Simulation summary

At the r2SCAN level, a Mo_Pt center (next to 3 Pt and 3 Te) in mitrofanovite Pt3Te4 (1 in 12) shows a density of states N(E) averaged over approximately EF ± 0.4 eV of 0.338 states/eV per atom.